aluminum substituted for nitrogen in a stack of orthorhombic Hf0.5Zr0.5O2 sandwiched between TiN(111) electrodes with 5.6 extra oxygen atoms per square nanometer (interface 1, first electrode layer from the oxide, 6 titanium neighbours, N = 6.3×10¹³ cm⁻²) was studied in r2SCAN meta-GGA (remark: one site in one model; the defect moves or rebonds away from this site; not checked against measurements), where its formation energy at the electrode's Fermi level (against fcc Al and N2 molecules) equals 7.07 eV.
Within LAK, La on Hf's site in a stack of monoclinic HfO2(010) between TiN(001) electrodes (4.5 Å from the electrode's outer plane at interface 1, in the monoclinic HfO2, at a site bonded to 6 O, 9.4×10¹³ per cm²) (remark: one site in one model; the defect moves or rebonds away from this site; includes a wider rearrangement of the stack; not checked against measurements) is found to have an E_form at the electrode EF vs. dhcp La and hcp Hf of -1.88 eV.
H_i in an a-HfO2 stack with TaN(001) electrodes on both sides (in the electrode, 3.2 Å from interface 1, 8.0×10¹³ cm⁻²) was studied in LAK (remark: one site in one model; includes a wider rearrangement of the stack; not checked against measurements), where its E_form (EF = electrode Fermi level, μ referenced to molecular H2) equals 1.57 eV.
Within r2SCAN meta-GGA, O_i in an a-HfO2 stack with Ti3AlC(001) electrodes on both sides (d = 1.2 Å from the electrode's outermost plane, interface 1, 7.2×10¹³ cm^-2) (remark: one site in one model; not checked against measurements) is found to have an E_form (EF = electrode Fermi level, μ referenced to molecular O2) of -4.92 eV.
Within r2SCAN meta-GGA, an O vacancy in a TiN(001)/amorphous Al2O3/TiN(001) stack (N = 8.6×10¹³ cm⁻², a-Al2O3 site coordinated to 3 Al, 3.8 Å from the electrode's outermost plane at interface 1) (remark: one site in one model; includes a wider rearrangement of the stack; not checked against measurements) is found to have an E_form (EF = electrode Fermi level, μ referenced to molecular O2) of 5.98 eV, a ΔE_scav for this O taking an inner N site of the electrode, with the N displaced towards or into the interface, negative if favorable of 6.68 eV, a ΔE_scav for O from this site into a N vacancy already present in the electrode (< 0 favourable) of 1.38 eV and an energy change on moving this site's O atom to the closer interface (negative if energetically favorable) of 0.78 eV.
Within r2SCAN meta-GGA, substitutional N on the O site in a W(110)/monoclinic HfO2(010)/W(110) stack with 5.6 excess O atoms per nm² (in m-HfO2, 9.0 Å from the outermost atomic plane of the electrode at interface 1, coordinated by 3 Hf, 9.4×10¹³ cm⁻²) (remark: one site in one model; the defect moves or rebonds away from this site; includes a wider rearrangement of the stack; not checked against measurements) is found to have a formation energy with EF at the electrode Fermi level, relative to N2 and O2 molecules of 3.68 eV.
O on N's site in a stack of amorphous ZrO2 between TiN(001) electrodes (4.2 Å inside the electrode from interface 1, at a site bonded to 6 Ti, 8.6×10¹³ per cm²) was studied in r2SCAN meta-GGA (remark: one site in one model; not checked against measurements), where its formation energy with EF at the electrode Fermi level, relative to O2 and N2 molecules equals -1.78 eV.
Within LAK, an O vacancy in a stack of monoclinic HfO2(010) sandwiched between Mo(110) electrodes (in m-HfO2, 4.5 Å from the outermost atomic plane of the electrode at interface 2, coordinated by 3 Hf, 9.4×10¹³ cm⁻²) (remark: one site in one model; not checked against measurements) is found to have an E_form (EF = electrode Fermi level, μ referenced to molecular O2) of 6.25 eV, an energy to transfer this site's O into an inner interstitial site of the electrode (negative if energetically favourable) of 5.64 eV and an energy change on moving this site's O atom to the closer interface (negative if energetically favorable) of 1.32 eV.
an O vacancy in a stack of amorphous Al2O3 between TaN(001) electrodes with 4.8 more O per nm² (7.8 Å from the electrode's outer plane at interface 1, in the amorphous Al2O3, at a site bonded to 3 Al, 8.0×10¹³ per cm²) was studied in HSE06 hybrid DFT (remark: one site in one model; includes a wider rearrangement of the stack; a lone defect's would differ; not checked against measurements), where its E_form (EF = electrode Fermi level, μ referenced to molecular O2) equals 5.45 eV, its energy to transfer this site's O into an inner interstitial site of the electrode (negative if energetically favourable) equals 4.98 eV and its energy change on moving this site's O atom to the closer interface (negative if energetically favorable) equals 3.09 eV.
Within LAK, F-substituted O site in an a-SiO2 stack with Ru(0001) electrodes on both sides and 1.1 more O per square nanometre (N = 10.5×10¹³ cm⁻², a-SiO2 site coordinated to 2 Si, 7.2 Å from the electrode's outermost plane at interface 1) (remark: one site in one model; far spins add noise; not checked against measurements) is found to have a formation energy with EF at the electrode Fermi level, relative to F2 and O2 molecules of 1.65 eV.
Within DFT (PBEsol), La on Al's site in a stack of amorphous Al2O3 between Mo(110) electrodes with 6.2 more O per nm² (2.4 Å from the electrode's outer plane at interface 1, at a site bonded to 5 O, 8.9×10¹³ per cm²) (remark: one site in one model; not checked against measurements) is found to have a formation energy at the electrode's Fermi level (against double hcp La and fcc Al) of 0.25 eV.
interstitial O in a stack of monoclinic HfO2(001) sandwiched between TaC(001) electrodes (d = 2.6 Å from the electrode's outermost plane, interface 1, 7.5×10¹³ cm^-2) was studied in LAK (remark: one site in one model; the defect moves or rebonds away from this site; includes a wider rearrangement of the stack; not checked against measurements), where its E_form (EF = electrode Fermi level, μ referenced to molecular O2) equals -4.20 eV.
F at the position of one O atom in amorphous ZrO2 between Pt(111) electrodes (interface #1, 2.4 Å from the electrode's outermost atomic layer, first shell of 1 Pt and 3 Zr, 9.9×10¹³/cm²) was studied in r2SCAN meta-GGA (remark: one site in one model; includes a wider rearrangement of the stack; not checked against measurements), where its formation energy with EF at the electrode Fermi level, relative to F2 and O2 molecules equals -1.06 eV.
Within r2SCAN meta-GGA, an amorphous SiO2 MIM capacitor with (110)-oriented Mo electrodes, 1.8 added O atoms per nm² and one Mo replaced by La (interface #1, 1.6 Å from the electrode's outermost atomic layer, first shell of 6 Mo and 2 O, 8.9×10¹³/cm²) (remark: one site in one model; the defect moves or rebonds away from this site; includes a wider rearrangement of the stack; not checked against measurements) is found to have a formation energy at the electrode's Fermi level (against double hcp La and bcc Mo) of -2.05 eV.